At the r²SCAN+rVV10 level, ZnCa2Sb2 (Pnma) shows an elastic constant (C11) of 40.0 GPa, an elastic constant (C12) of 26.4 GPa, an elastic constant (C13) of 17.8 GPa, an elastic constant (C22) of 107 GPa, an elastic constant (C23) of 38.1 GPa and an elastic constant (C33) of 83.1 GPa.

According to r²SCAN, CuV3O8 (P-1) has an elastic constant (C11) of 154 GPa, an elastic constant (C12) of 69.7 GPa, an elastic constant (C13) of 43.1 GPa, an elastic constant (C22) of 178 GPa, an elastic constant (C23) of 40.2 GPa and an elastic constant (C33) of 94.5 GPa.

According to r²SCAN, Al3PtTa2 (R-3m) has an elastic constant (C11) of 342 GPa, an elastic constant (C12) of 97.3 GPa, an elastic constant (C13) of 118 GPa, an elastic constant (C33) of 407 GPa, an elastic constant (C44) of 129 GPa and an elastic constant (C14) of -1.4 GPa.

At the r²SCAN level, AuPdMg2 (Fm-3m) shows an elastic constant (C11) of 118 GPa, an elastic constant (C12) of 90.7 GPa and an elastic constant (C44) of 60.6 GPa.

At the r²SCAN level, Na3Tl2InO6 (C2/m) shows an elastic constant (C44) of 39.8 GPa, an elastic constant (C55) of 40.0 GPa, an elastic constant (C66) of 58.4 GPa, an elastic constant (C15) of 7.1 GPa, an elastic constant (C25) of -6.9 GPa and an elastic constant (C35) of -0.1 GPa.

According to r²SCAN+rVV10, GaTeF (Pnnm) has an elastic constant (C11) of 36.5 GPa, an elastic constant (C12) of 13.5 GPa, an elastic constant (C13) of 23.6 GPa, an elastic constant (C22) of 43.0 GPa, an elastic constant (C23) of 14.6 GPa and an elastic constant (C33) of 87.7 GPa.

At the r²SCAN level, Zn3Cu2V (P4/mmm) shows an elastic constant (C11) of 207 GPa, an elastic constant (C12) of 63.5 GPa, an elastic constant (C13) of 110 GPa, an elastic constant (C33) of 180 GPa, an elastic constant (C44) of 108 GPa and an elastic constant (C66) of 31.9 GPa.

According to r²SCAN+rVV10, InO2F4 (C2/m) has an elastic constant (C44) of 18.0 GPa, an elastic constant (C55) of 22.0 GPa, an elastic constant (C66) of 22.2 GPa, an elastic constant (C15) of 2.4 GPa, an elastic constant (C25) of 0.0 GPa and an elastic constant (C35) of 22.1 GPa.

At the r²SCAN+rVV10 level, C12H24CdN10O10 (P-1) shows an elastic constant (C44) of 13.0 GPa, an elastic constant (C55) of 7.8 GPa, an elastic constant (C66) of 16.0 GPa, an elastic constant (C14) of -1.3 GPa, an elastic constant (C15) of 0.7 GPa and an elastic constant (C16) of -3.8 GPa.

According to r²SCAN, RhSnS (P21/c) has an elastic constant (C44) of 69.8 GPa, an elastic constant (C55) of 63.1 GPa, an elastic constant (C66) of 84.0 GPa, an elastic constant (C15) of 20.1 GPa, an elastic constant (C25) of -15.6 GPa and an elastic constant (C35) of -10.1 GPa.

At the r²SCAN level, Sc6Co2Rh (Immm) shows an elastic constant (C44) of 31.7 GPa, an elastic constant (C55) of 31.2 GPa and an elastic constant (C66) of 34.5 GPa.

At the r²SCAN level, Ga5AgMg6 (Cmmm) shows an elastic constant (C44) of 23.4 GPa, an elastic constant (C55) of 24.0 GPa and an elastic constant (C66) of 32.2 GPa.

According to r²SCAN, ZrMnMgS4 (Imma) has an elastic constant (C11) of 100 GPa, an elastic constant (C12) of 39.0 GPa, an elastic constant (C13) of 60.3 GPa, an elastic constant (C22) of 133 GPa, an elastic constant (C23) of 57.7 GPa and an elastic constant (C33) of 86.4 GPa.

At the r²SCAN level, Ta5TiC6 (C2/m) shows an elastic constant (C44) of 257 GPa, an elastic constant (C55) of 259 GPa, an elastic constant (C66) of 224 GPa, an elastic constant (C15) of -44.0 GPa, an elastic constant (C25) of 41.9 GPa and an elastic constant (C35) of 1.3 GPa.

At the r²SCAN level, Pd4Cr (I4/m) shows an elastic constant (C11) of 239 GPa, an elastic constant (C12) of 124 GPa, an elastic constant (C13) of 150 GPa, an elastic constant (C33) of 216 GPa, an elastic constant (C44) of 86.7 GPa and an elastic constant (C66) of 63.5 GPa.

At the r²SCAN+rVV10 level, EuCd2Sb2 (P-3m1) shows an elastic constant (C11) of 85.9 GPa, an elastic constant (C12) of 32.0 GPa, an elastic constant (C13) of 28.1 GPa, an elastic constant (C33) of 67.7 GPa, an elastic constant (C44) of 16.9 GPa and an elastic constant (C14) of 3.6 GPa.

At the r²SCAN level, Ga4Zn3IrSr2 (P-4m2) shows an elastic constant (C11) of 119 GPa, an elastic constant (C12) of 25.3 GPa, an elastic constant (C13) of 56.3 GPa, an elastic constant (C33) of 111 GPa, an elastic constant (C44) of 38.4 GPa and an elastic constant (C66) of 27.3 GPa.

At the r²SCAN level, La4CoCu (P21/m) shows an elastic constant (C46) of -0.5 GPa.

According to r²SCAN, Rh3PdGa2 (Pmc21) has an elastic constant (C44) of 52.7 GPa, an elastic constant (C55) of 74.7 GPa and an elastic constant (C66) of 89.0 GPa.

According to r²SCAN+rVV10, MgZn2Te3 (Cc) has an elastic constant (C11) of 77.8 GPa, an elastic constant (C12) of 34.6 GPa, an elastic constant (C13) of 28.6 GPa, an elastic constant (C22) of 78.3 GPa, an elastic constant (C23) of 29.4 GPa and an elastic constant (C33) of 82.1 GPa.

At the r²SCAN level, Cs2U3O8(TeO3)2 (P-1) shows an elastic constant (C11) of 108 GPa, an elastic constant (C12) of 13.3 GPa, an elastic constant (C13) of 16.5 GPa, an elastic constant (C22) of 29.0 GPa, an elastic constant (C23) of 19.7 GPa and an elastic constant (C33) of 43.2 GPa.

At the r²SCAN level, Zn3Zr (P63/mmc) shows an elastic constant (C11) of 152 GPa, an elastic constant (C12) of 102 GPa, an elastic constant (C13) of 75.6 GPa, an elastic constant (C33) of 200 GPa and an elastic constant (C44) of 56.1 GPa.

According to r²SCAN+U, V2NaO4 (Pmmn) has an elastic constant (C11) of 248 GPa, an elastic constant (C12) of 18.5 GPa, an elastic constant (C13) of 79.7 GPa, an elastic constant (C22) of 107 GPa, an elastic constant (C23) of 24.0 GPa and an elastic constant (C33) of 269 GPa.

According to r²SCAN, Ba3Pd2Cu2 (C2/m) has an elastic constant (C11) of 48.0 GPa, an elastic constant (C12) of 24.4 GPa, an elastic constant (C13) of 25.3 GPa, an elastic constant (C22) of 59.3 GPa, an elastic constant (C23) of 25.4 GPa and an elastic constant (C33) of 53.2 GPa.

At the r²SCAN level, NiMoWP3 (C2/m) shows an elastic constant (C11) of 390 GPa, an elastic constant (C12) of 133 GPa, an elastic constant (C13) of 128 GPa, an elastic constant (C22) of 275 GPa, an elastic constant (C23) of 157 GPa and an elastic constant (C33) of 390 GPa.

According to r²SCAN+rVV10, SnAg2Se3 (Fdd2) has an elastic constant (C44) of 16.9 GPa, an elastic constant (C55) of 17.5 GPa and an elastic constant (C66) of 8.7 GPa.

According to r²SCAN, Ti6Sn2As (P-62m) has an elastic constant (C11) of 207 GPa, an elastic constant (C12) of 92.4 GPa, an elastic constant (C13) of 98.1 GPa, an elastic constant (C33) of 154 GPa and an elastic constant (C44) of 72.0 GPa.

At the r²SCAN+rVV10 level, GaMgAgTe3 (Cm) shows an elastic constant (C11) of 73.1 GPa, an elastic constant (C12) of 28.5 GPa, an elastic constant (C13) of 35.2 GPa, an elastic constant (C22) of 65.4 GPa, an elastic constant (C23) of 34.5 GPa and an elastic constant (C33) of 64.1 GPa.

At the r²SCAN+rVV10 level, AuBa8P5 (I-4) shows an elastic constant (C11) of 71.7 GPa, an elastic constant (C12) of 15.6 GPa, an elastic constant (C13) of 16.4 GPa, an elastic constant (C33) of 73.1 GPa, an elastic constant (C44) of 17.1 GPa and an elastic constant (C66) of 14.3 GPa.

According to r²SCAN, InCuIrZr (F-43m) has an elastic constant (C11) of 197 GPa, an elastic constant (C12) of 152 GPa and an elastic constant (C44) of 72.4 GPa.

At the r²SCAN level, RhNbP (Pnma) shows an elastic constant (C44) of 98.8 GPa, an elastic constant (C55) of 84.2 GPa and an elastic constant (C66) of 126 GPa.

At the r²SCAN+U level, usovite-type V2CoCaBa2F14 shows an elastic constant (C46) of -1.3 GPa.